Ru (0001), bare, reaction C6H17N2Si* + H2 → SiMe2(NMe2)2 + H* at a full inhibitor layer of bis(dimethylamino)dimethylsilane (bound by SiMe2(NMe2)2 → SiC6H17N2* + ½ H2; 1.9 per nm²), lateral cell area: 1.57 nm² / rev-vdW-DF2//r²SCAN+rVV10 (remark: r2SCAN+rVV10 missed its lab check on layers' densities and losses; the reference surface relaxed to a lower form) / activation barrier (from the adsorbed state): 0.36 eV / transition-state energy (relative to the separated reactants): 0.31 eV / largest barrier from a minimum on the path itself: 0.68 eV / reaction energy (from the separated reactants to the adsorbed products): -0.55 eV / reaction energy (from the separated reactants to the separated products): 0.38 eV / desorption energy of the gaseous product: 0.93 eV
bare Pt(111) facet, reaction MoO2Cl2 → MoOCl2* + O* (dissociative adsorption), 1.07 nm² slab cell / rev-vdW-DF2//r²SCAN+rVV10 (remark: r2SCAN+rVV10 missed its lab check on barriers; its electronic state is in doubt; other bonds change too) / activation barrier (from the start of the path): 1.17 eV / transition-state energy (relative to the separated reactants): -0.02 eV / reverse barrier: 0.37 eV / overall barrier (largest rise from any state to a later one): 1.17 eV